DFT results

Within CHGNet 0.3.0 (machine-learned potential), Ba₂BiN₆Sc (P4/mmm, #123) (+2.4% uniaxial strain along [110]) is found to have an energy relative to the unstrained structure of 1.960 meV/atom and an applied uniaxial stress (σ > 0 for tension) of 1.583 GPa.